DFT results

## Nb5Si3 in P63/mcm
r2SCAN results
mean Bader charge (Nb): 0.80 e
mean Bader charge (Si): -1.34 e

## Ni6AlAs in P4/mmm
r2SCAN results
magnetisation: 0.048 T
spin polarisation at Fermi level: -41 %

## triclinic TmMoO₄Br in P1̄
r2SCAN results
bulk over shear modulus: 2.15
longitudinal sound speed: 4.18 km/s
transverse sound speed: 2.24 km/s
mean sound speed: 2.50 km/s
Debye temperature: 288 K
minimum lattice thermal conductivity: 0.72 W/(m K)

## orthorhombic Sr₂YCu₂NiO₇ in Ima2
r²SCAN+U results
electrons per atom (filled shells, O 2p): 5.2
band centre from the valence band top (filled shells, O 2p): -2.57 eV

## monoclinic Rh-Ir-Cu compound Rh₄Ir₃Cu in C2/m
r2SCAN results
unscreened plasma energy of free electrons: 4.37 eV
least unscreened plasma energy over polarisations: 4.31 eV
plasmonic quality −ε1/ε2 at 633 nm: 0.89
sunlight absorbed by an opaque piece: 20 %
daylight through a 10 nm film: 9 %
width of hyperbolic range: 0.00 eV

## rhombohedral rubidium thallium mercury chloride Rb₃Tl₃HgCl₈ in R3̄m
r²SCAN+rVV10 results
electron density of states mass: 1.3 m_e
effective density of conduction states at 300 K: 3.9e+19 per cm³
distance to the next conduction band: 1.30 eV
hole mass: 3.3 m_e
hole density of states mass: 5.7 m_e
effective density of valence states at 300 K: 3.4e+20 per cm³

## Sr2V3O9 in Cc
r²SCAN+U shifted to the HSE06 gap results
refractive index at long wavelengths: 2.02
electronic permittivity: 4.09
refractive index at 589 nm: 2.08
birefringence at long wavelengths: 0.036
birefringence at 589 nm: 0.041
Abbe number: 26

## monoclinic yttrium iridium telluride Y₆IrTe₅ in C2/m
r²SCAN+rVV10 results
log moment slope with log volume: 1.52
hydrostatic bulk modulus: 54.5 GPa

## tetragonal CsK₂TeF in P4/mmm
r²SCAN+rVV10 results
field gradient Vzz (Cs): -5.00 ×10²¹ V/m²
field gradient's asymmetry (Cs): 0.00
quadrupole coupling size (Cs): 0.415 MHz
highest NQR line (Cs): 0.089 MHz
field gradient Vzz (K): -1.71 ×10²¹ V/m²
field gradient's asymmetry (K): 0.00

## rhombohedral Ti-Ir-In compound Ti₂Ir₃In₂ in R3̄m
r2SCAN results
elastic constant (C11): 281 GPa
elastic constant (C12): 121 GPa
elastic constant (C13): 127 GPa
elastic constant (C33): 240 GPa
elastic constant (C44): 69.6 GPa
elastic constant (C14): 8.3 GPa

## orthorhombic scandium magnesium antimonide Sc₆Mg₅Sb in Cmmm
r2SCAN results
states at Fermi level with spin-orbit coupling: 0.77 per eV per atom

## monoclinic protactinium titanium sulfide Pa₈TiS₁₇ in C2/m
r2SCAN results
electrons per atom (filled shells, Pa 6d): 2.4
electrons per atom (filled shells, Pa 5f): 1.8
band centre from the Fermi level (filled shells, Pa 5f): -1.53 eV
electrons per atom (filled shells, Ti 3d): 2.7
band centre from the Fermi level (filled shells, Ti 3d): -3.02 eV
electrons per atom (filled shells, S 3p): 4.4

## orthorhombic SrSb₂Te₄ in Cmcm
r²SCAN+rVV10 results
distance to the next valence band: 0.12 eV

## tetragonal La-Mg-Ag compound La₅Mg₄Ag₄ in I4/m
r2SCAN results
volume: 27.2 Å³/atom

## monoclinic magnesium vanadium nitride Mg₂VN₃ in C2/c
r2SCAN results
electron density of states mass: 2.2 m_e
effective density of conduction states at 300 K: 8e+19 per cm³
distance to the next conduction band: 0.77 eV
hole mass: 0.54 m_e
hole density of states mass: 0.59 m_e
effective density of valence states at 300 K: 1.1e+19 per cm³

## orthorhombic magnesium zirconium trioxide in Pnma
r2SCAN results
nearest neighbours (Mg–O): 2.03 Å
nearest neighbours (Zr–O): 2.08 Å